ScHf<sub>2</sub>NbO<sub>8</sub> (I-4m2) was studied in GGA-PBEsol, where its formation energy from the elements equals -3.09 eV atom⁻¹.
Within GGA-PBE, La<sub>5</sub>Ni<sub>2</sub>Ag<sub>2</sub>In<sub>2</sub> (Pbam) is found to have a volume per atom of 26.0 A^3/atom.